Computed values

| crystal | symmetry | theory | calculated bandgap energy [eV] |
|---|---|---|---|
| LuTaO4 | I41/a | HSE06 hybrid DFT | 6.03 |